DFT results

According to hybrid DFT (HSE06), Mg5Ta4O15 [P1] has a theoretical minimum direct energy gap of 4.95 eV.
At the hybrid DFT (HSE06) level, rhombohedral B2 Co1 Hf1 O6 [R-3] shows a theoretical minimum direct energy gap of 5.01 eV, a volumetric mass density of 5.97 g cm⁻³ and an energy relative to competing phases of 38 meV per atom.
According to hybrid DFT (HSE06), tetragonal F1 Li2 Na1 S1 [I4/mcm] has a theoretical minimum direct energy gap of 4.90 eV.
At the hybrid DFT (HSE06) level, orthorhombic Ba2 F2 O2 Zn1 [Cmce] shows a theoretical minimum direct energy gap of 3.06 eV and a theoretical band gap with SOC of 3.06 eV.
According to hybrid DFT (HSE06), triclinic Mg1 Mo3 Se4 [P-1] has a theoretical minimum direct energy gap of 1.99 eV and a theoretical band gap with SOC of 1.94 eV.
According to hybrid DFT (HSE06), B1 SrS has a theoretical minimum direct energy gap of 3.96 eV and a theoretical band gap with SOC of 3.40 eV. When it is measured, the smallest direct gap is 4.83 eV (NaCl structure, 2 K, at X) and the band gap is 4.3 eV (face-centred cubic).
According to hybrid DFT (HSE06), triclinic B2 O3 [P1] has a theoretical minimum direct energy gap of 7.85 eV.
At the hybrid DFT (HSE06) level, monoclinic Ag2 Ge1 Li2 O8 Si1 Zn2 [P21] shows a theoretical minimum direct energy gap of 3.29 eV, a theoretical band gap with SOC of 2.71 eV, a volumetric mass density of 5.04 g cm⁻³ and an energy relative to competing phases of 26 meV per atom.
At the hybrid DFT (HSE06) level, Cd3(SH)S2Cl [P21/m] shows a theoretical minimum direct energy gap of 2.77 eV and a theoretical band gap with SOC of 2.75 eV.
At the hybrid DFT (HSE06) level, cubic Hg1 Na2 Te1 [Fm-3m] shows a theoretical minimum direct energy gap of 1.11 eV.
According to hybrid DFT (HSE06), half-Heusler ThNiSn has a theoretical minimum direct energy gap of 0.61 eV and a theoretical band gap with SOC of 0.20 eV.
According to hybrid DFT (HSE06), trigonal O1 S3 Si1 [P31] has a theoretical minimum direct energy gap of 2.83 eV.
According to hybrid DFT (HSE06), orthorhombic Bi1 Cs3 O4 [Pnma] has a theoretical minimum direct energy gap of 3.61 eV and a theoretical band gap with SOC of 3.62 eV.
At the hybrid DFT (HSE06) level, triclinic As7 C1 F1 In8 S31 [P1] shows a theoretical minimum direct energy gap of 2.96 eV.
According to hybrid DFT (HSE06), orthorhombic Ba2 O8 Ti3 [Pmmn] has a theoretical minimum direct energy gap of 3.98 eV and a theoretical band gap with SOC of 3.86 eV.
According to hybrid DFT (HSE06), La2WO6 [I41/acd] has a theoretical minimum direct energy gap of 4.73 eV and a theoretical band gap with SOC of 4.57 eV.
At the hybrid DFT (HSE06) level, tetragonal As2 F2 O1 Sr2 Ti2 [I4/mmm] shows a theoretical minimum direct energy gap of 0.68 eV.
According to hybrid DFT (HSE06), tetragonal Cs4 O5 Te1 [I4] has a theoretical minimum direct energy gap of 3.62 eV and a theoretical band gap with SOC of 3.62 eV.
According to hybrid DFT (HSE06), triclinic Cu1 Gd1 K1 O6 W1 [P1] has a theoretical minimum direct energy gap of 3.73 eV, a volumetric mass density of 7.24 g cm⁻³ and an energy relative to competing phases of 80 meV per atom.
According to hybrid DFT (HSE06), orthorhombic As1 Sn1 [Pbam] has a theoretical minimum direct energy gap of 1.43 eV.
At the HSEsol level, monoclinic La1 S6 Sb3 [P21/c] shows a theoretical minimum direct energy gap of 2.07 eV, a theoretical band gap with SOC of 2.01 eV, a volumetric mass density of 4.77 g cm⁻³ and an energy relative to competing phases of 14 meV per atom.
According to hybrid DFT (HSE06), GaAlSeS2 [P3c1] has a theoretical minimum direct energy gap of 3.41 eV.
At the DFT (r2SCAN) level, hexagonal Mg1 N2 W1 [P-6m2] (no spin) shows a theoretical minimum direct energy gap of 2.01 eV.
At the r2SCANh level, tetragonal Be5 C1 N2 [I-4m2] shows a theoretical minimum direct energy gap of 3.62 eV, a volumetric mass density of 2.60 g cm⁻³ and an energy relative to competing phases of 112 meV per atom.